mTASK predicts that a neutral Ga vacancy in In4Ga2P3Sb3 (C2) (24-atom cell) has a calculated HOMO-LUMO energy gap ΔEHL of 0.000 eV.
DFT (LDA) gives a neutral interstitial hydrogen atom in Y2GaSi2 (P4/mbm, no. 127) (simulation box of 30 atoms) a DOS within ~0.4 eV of EF of 0.376 states/eV per atom.